Simulation summary

With PET-OMat-S (machine-learned potential), we obtain for Ti4Pd4Au3 (space group I4/mmm, #139) an elastic constant C44 of 64.71 GPa and a Poisson's ratio (Hill average) of 0.367.